We ran r2SCAN meta-GGA on Sn$_\text{P}$ in cadmium germanium phosphide chalcopyrite (1/16 substitution) and found that its length of lattice vector a is 5.778 angstrom, its cell parameter along the c axis is 11.01 angstrom, its average nearest-neighbor distance at the 4-coordinate dopant site is 2.672 angstrom and its volume change per atom is 2.258 %.

We ran PET-OMat-S (machine-learned potential) on the BaCaLa (1 0 0) surface in No. 129 (3.9 Å thin film) (remark: doubtful: a label or description may not fit the structure that was computed) and found that its surface energy is 0.39 J m-2.

We ran r2SCAN meta-GGA on Ga$_\text{i}^{0}$ in SrCuGa$_6$ in No. 123 (32 atoms per supercell) and found that its electronic density of states near the Fermi level (within about 0.4 eV) is 0.251 states/eV per atom.

When a neutral C interstitial in Sr2CuNi3Sb4 in P-4m2 (30-atom cell) is calculated with r2SCAN+rVV10, the electronic density of states near the Fermi level (within about 0.4 eV) is 0.434 states/eV per atom.

When Al$_\text{Ag}^{0}$ in TiAgAl$_2$ in No. 119 (36-atom supercell, referenced to the pure elements) is calculated with DFT (PBEsol), the defect formation enthalpy ΔH$_f$ is -0.88 eV.

When the Nb$_4$W$_3$Mo$_2$ (10$\bar{1}$0) surface in No. 164 (3.9 Å thin film) is calculated with r2SCAN meta-GGA, the surface energy is 3.11 J m-2.

We ran r2SCAN meta-GGA on the LaNi$_2$Zn$_5$ (0 1 0) surface in No. 71 (3.6 Å thin film) and found that its nearest-neighbor distance averaged over all atoms is 2.515 angstrom, its height difference between the highest and lowest nuclei in the film is 2.486 angstrom and its minimum interatomic distance is 2.438 angstrom.

When V$_\text{As}^{0}$ in BaCa$_2$As$_2$O$_8$ in No. 148 (26-atom supercell, referenced to the pure elements) is calculated with DFT (PBEsol) (remark: doubtful: the cell, or its vacuum, may be too small for this result), the defect formation enthalpy ΔH$_f$ is 8.38 eV.

We ran r2SCAN meta-GGA on Co$_2$PdNi$_3$ in No. 12 and found that its minimum interatomic distance is 2.445 angstrom.

When Fe substituting for Ti in Ti2Ag in I4/mmm (1 in 18) is calculated with r2SCAN meta-GGA, the electronic density of states near the Fermi level (within about 0.4 eV) is 0.722 states/eV per atom, the near-E$_F$ spin polarization is 0.27 %, the total magnetization of the cell is 4.551 μ_B and the max. atomic spin moment m$_s$ is 3.151 μ_B.

We ran DFT-LDA on the Sn$_4$SbP$_2$ (10$\bar{1}$1) surface in No. 166 (10.5 Å thin film) and found that its electronic density of states near the Fermi level (within about 0.2 eV) is 0.405 states/eV per atom.

When In$_\text{Zn}$ (site 2 of 3) in Sr$_2$Zn$_4$AlSn$_3$ in No. 21 (1/12 substitution) is calculated with HSE06 hybrid DFT, the electronic density of states near the Fermi level (within about 0.4 eV) is 0.195 states/eV per atom.

We ran DFT (PBEsol) on Li$_8$Ba$_2$BiSb$_3$ in No. 6 and found that its average volume per atom is 24.3 A^3/atom.

When Ca$_2$Ir$_2$In in No. 127 is calculated with OFR2, the electronic density of states near the Fermi level (within about 0.2 eV) is 0.291 states/eV per atom.

When the Au$_5$In$_2$ (0 0 1) surface in No. 15 (15.0 Å thin film) is calculated with HSE06 hybrid DFT, the electronic density of states near the Fermi level (within about 0.2 eV) is 0.270 states/eV per atom.

When Ag$_\text{Ni}$ (site 3 of 3) in Ca$_2$IrNi$_4$Sb$_3$ in No. 21 (1/12 substitution) is calculated with vdW-DF-cx, the electronic density of states near the Fermi level (within about 0.4 eV) is 0.802 states/eV per atom.

When ZrRuAu2 in P4/mmm is calculated with WC (remark: doubtful), the electronic density of states near the Fermi level (within about 0.4 eV) is 0.244 states/eV per atom.

When TaMoN$_2$ in No. 3 is calculated with HSE06 hybrid DFT, the calculated band gap is 0.00 eV.

When Mg substituting for In in Ca5Cu2In in Fmmm (1 in 4) is calculated with r2SCAN meta-GGA, the electronic density of states near the Fermi level (within about 0.4 eV) is 0.637 states/eV per atom.

When Po$_\text{Te}$ (site 2 of 2) in Sn$_6$S$_2$SeTe$_3$ in No. 12 (1/9 substitution) is calculated with DFT (PBEsol), the calculated highest occupied to lowest unoccupied eigenvalue gap is 0.000 eV.

We ran HSE12s on the Ni$_3$Fe (1 1 0) surface in No. 123 (5.2 Å thin film) and found that its electronic density of states near the Fermi level (within about 0.2 eV) is 0.235 states/eV per atom, its near-E$_F$ spin polarization is 3.66 % and its max. atomic spin moment m$_s$ is 3.523 μ_B.

When HgGePAs in No. 9 is calculated with MACE-MPA-0 (machine-learned potential), the E$_f$ is 0.05 eV atom⁻¹.

We ran r2SCAN+SOC on the (110) surface of HfAuIn in I4/mmm (4.8 Å film) (remark: doubtful: it includes the strain energy of another functional's geometry) and found that its surface energy is 1.22 J m-2.

We ran r2SCAN meta-GGA on Co$_2$Ni$_4$Al$_9$ in No. 146 and found that its average volume per atom is 13.4 A^3/atom.

When P(O) (site 1 of 9) in triclinic US2O9 in P-1 (on 1 of 18 sublattice sites) is calculated with HSE06 hybrid DFT (remark: doubtful: it includes the strain energy of another functional's geometry), the substitution energy E$_{sub}$ is 5.29 eV.

We ran HSE06 hybrid DFT on Ba$_2$Cu$_4$GeSb$_3$ in No. 21 and found that its electronic density of states near the Fermi level (within about 0.4 eV) is 0.276 states/eV per atom.

We ran DFT (PBEsol) on the RuRh$_2$ (11$\bar{2}$0) surface in No. 164 (5.3 Å thin film) (remark: doubtful) and found that its electronic density of states near the Fermi level (within about 0.2 eV) is 1.703 states/eV per atom.

When Pb substituting for In (site 1 of 4) in In4Se3S in R3m (1 in 16) is calculated with r2SCAN+D3(BJ) (remark: doubtful: the moment doesn't fit the electron count, so bands are partly filled on this k-mesh), the total magnetization of the cell is 0.766 μ_B and the max. atomic spin moment m$_s$ is 0.115 μ_B.

We ran BLYP on the RhCo$_3$ (3 1 1) surface in No. 221 (6.5 Å thin film) and found that its magnetic moment per atom is 1.56 μB per atom.

We ran r2SCAN+SOC on V$_\text{Cs}^{0}$ in Cs$_2$TcBr$_4$I$_2$ in No. 139 (36 atoms per supercell) (remark: doubtful: a missing or small moment may come from starting with too little spin, or none) and found that its electronic density of states near the Fermi level (within about 0.4 eV) is 0.820 states/eV per atom.

When the CaFeSn$_3$ (1 0 0) surface in No. 107 (4.7 Å thin film) is calculated with r2SCAN meta-GGA, the magnetic moment per atom is 0.55 μB per atom.

We ran DFT (PBEsol) on the RbO$_2$F$_2$ (0 1 0) surface in No. 12 (8.8 Å thin film) and found that its nearest-neighbor distance averaged over all atoms is 1.807 angstrom, its height difference between the highest and lowest nuclei in the film is 5.875 angstrom and its minimum interatomic distance is 1.166 angstrom.